First-principles data

Q: What does PET-MAD-S 1.6 (machine-learned potential) give for the Sr-Ca-Ir-Pd compound Sr2Ca3IrPd (space group P-1, #2)?
A: The GH is 13.72 GPa, the VRH Young's modulus is 35.42 GPa, the max. Γ phonon freq. (computed cell) is 218.9 1/cm, the enthalpy of mixing ΔH_mix from the C2/m end members Sr2Ca3Ir2 and Sr2Ca3Pd2 is -10.43 meV per atom, the Poisson's ratio (Hill) is 0.291 and the polycrystalline P-wave velocity is 3.187 km/s.

Task: estimate the MACE-MPA-0 (machine-learned potential) result for the Co-Pt-Cu compound CoPt2Cu4 (space group Immm, #71).
Answer: GH 57.90 GPa, VRH Young's modulus 155.8 GPa, Poisson's ratio (Hill) 0.346, polycrystalline P-wave velocity 4.379 km/s, polycrystalline transverse sound velocity 2.127 km/s and θD from the mean sound velocity 302.3 K

Task: estimate the PBEsol result for mercury thallium tin iodide (HgTl2SnI4) (space group C2/m, #12).
Answer: GH 7.29 GPa, VRH Young's modulus 19.17 GPa and Poisson's ratio (Hill) 0.314

Q: What does PET-OMat-S (machine-learned potential) give for cesium lutetium telluride (CsLuTe2) (space group P63/mmc, #194)?
A: The GH is 15.94 GPa, the VRH Young's modulus is 40.01 GPa, the elastic constant C11 is 46.81 GPa, the elastic constant C12 is 16.74 GPa, the elastic constant C13 is 16.69 GPa and the elastic constant C33 is 51.32 GPa.